compound & symmetry & method & mass per unit volume [g/cm^3] & energy relative to the most stable decomposition products [meV per atom] & cohesive energy E$_c$ [eV/atom] & total DOS at the Fermi energy [per eV per atom] \\
\hline
Zr2PtSb4 & P21/m & r²SCAN+rVV10 & 8.72 & 218 & 4.72 & 0.48 \\